Computed values

Within SevenNet-0 (machine-learned potential), Ga2AlInN3P (Pm) (-3% biaxial strain parallel to (001), zero out-of-plane strain) is found to have a strain energy of 18.59 meV/atom and an average in-plane stress (σ<sub>xx</sub> + σ<sub>yy</sub>)/2 (tensile > 0) of -7.214 GPa. Within r²SCAN, tetragonal NaInTe<sub>2</sub> (I4/mcm) is found to have a CBM effective mass of 0.25 m₀. A sheet of FeSe (+1.6% in-plane biaxial strain) was studied in GGA-PBEsol (remark: doubtful), where its electron work function equals 4.4 eV. body-centered cubic Ni (at 2.5 gigapascals) was studied in WC, where its DOS within ~0.2 eV of E<sub>F</sub> equals 1.779 states/eV per atom and its average band velocity magnitude at E<sub>F</sub> equals 2.998 10⁵ m/s. trigonal Ga<sub>3</sub>AlN<sub>3</sub>P (P3m1) (+6.75% [0001]/[1-100] shear strain) was studied in GGA-PBEsol, where its average nearest-neighbour interatomic distance equals 1.977 angstrom, its smallest first-neighbour distance of nitrogen equals 1.888 angstrom and its maximum distance from N to its first-shell neighbors equals 2.024 angstrom. Within PET-OMat-S (machine-learned potential), VWO5 (Pmma) is found to have a VRH shear modulus G of 105.6 GPa, an isotropic Young's modulus in the Voigt–Reuss–Hill (VRH) scheme of 272.3 GPa, a Poisson's ratio (Voigt–Reuss–Hill average) of 0.290, a polycrystalline P-wave velocity of 7.482 km s⁻¹, a transverse sound velocity v<sub>t</sub> of the polycrystalline aggregate of 4.071 km s⁻¹ and an elastic Debye temperature θ<sub>D</sub> of 595.2 K. Within GGA-PBE, cubic Ba<sub>2</sub>ZrTiO<sub>6</sub> (Fm-3m) (at 5 gigapascals) (remark: doubtful) is found to have a lowest ω<sub>opt</sub>(Γ) (< 0 if imaginary) of 106.7 cm-1. cubic YS (Fm-3m) (keeping the LaS lattice) was studied in WC, where its DOS within ~0.2 eV of E<sub>F</sub> equals 0.569 states/eV per atom and its average band velocity magnitude at E<sub>F</sub> equals 7.211 10⁵ m/s. LiNbO3-type MgSiO<sub>3</sub> (biaxially strained by +2.4% in the (0001) plane, cell otherwise fixed) was studied in GGA-PBE, where its average nearest-neighbour interatomic distance equals 1.844 angstrom, its smallest first-neighbour distance of oxygen equals 1.788 angstrom and its maximum distance from O to its first-shell neighbors equals 2.166 angstrom. CuAu-type NaBi was studied in GGA-PBEsol, where its lattice constant a equals 3.364 angstrom, its c equals 4.897 angstrom, its theoretical density equals 6.953 g cm⁻³ and its average nearest-neighbour interatomic distance equals 3.364 angstrom. Measurements on it find a = 3.47, c = 4.81 Å (NaBi type) and a density of 6.65 g/cm³ (X-ray). hexagonal BN (input structure in space group P63/mmc) was studied in PET-OMat-S (machine-learned potential) (remark: doubtful: it includes the strain energy of another functional's geometry), where its energy relative to the P-6m2 phase equals 9.46 meV/atom. Within GGA-PBE, Mg2In2O5 (P63/mmc) (remark: doubtful) is found to have a hole effective mass (harmonic mean over directions) of 3.618 m₀.